Computed values

| crystal | space group | system | method | result |
|---|---|---|---|---|
| CaNi4Ga8 | I4/mmm | - | DFT-r2SCAN | ΔH_f -0.39 eV atom⁻¹ |
| La11ScAu12Bi16 | P-4 | - | DFT-PBEsol | bulk modulus K 75 GPa |
| double perovskite Ca2ScNbO6 | - | - | DFT-r2SCAN | bulk modulus K 166 GPa |
| Ba2LuSbO6 | Fm-3m, no. 225 | - | DFT-r2SCAN | electronic dielectric permittivity ε_el (r2SCAN meta-GGA) 4.03 |
| Al7Ge8SbO28 | P1, no. 1 | - | an optimally tuned hybrid with spin-orbit coupling | calculated energy gap 6.01 eV |
| FeRh6In3 | P2_1/m, no. 11 | (1 0 0) facet | DFT-r2SCAN | E_surf 1.67 J m-2 |
| Mg2IrAl3 | P6_3/mmc, no. 194 | (11-20) facet | DFT-r2SCAN | E_surf 1.10 J m-2 |
| Co13Ni2 | P-1 | - | DFT-r2SCAN | volume per atom 10.9 A^3/atom |
| Ti2TcOs | Fm-3m, no. 225 | (2 1 1) facet | DFT-r2SCAN | E_surf 3.08 J m-2 |
| potassium cyanamide (K2CN2) | C2/m, no. 12 | - | DFT-r2SCAN | magnetic moment per atom 0.00 μB per atom |
| MgCdO2 | P3m1, no. 156 | - | r²SCAN, without spin-orbit coupling, over all directions | CBM effective mass 0.27 mₑ |
| MgCd2Se3 | Imm2 | - | derived from HSE06, and from the study of doping limits (r²SCAN, against HSE06's band edges) | width of the Fermi-level window between the doping limits 2.72 eV |